crystal, case, method, Zn-Te WBO (bond to leaving group), IAO partial charge of the central Zn [e], IAO partial charge of the leaving tellurium atom [e], Wiberg bond order of the Zn–F bond being formed
TS1 for Zn–Te cleavage by HF in the ZnTe cluster model Zn(OH)(H₂O)₂-TeH in aqueous solution, "3 further explicit waters, etchant at 1 mol/L, a path on which the metal first binds the new group; at this point: Zn-F forms", ωB97M-V/SMD//B3LYP-D4, 0.35, 1.46, -0.72, 0.05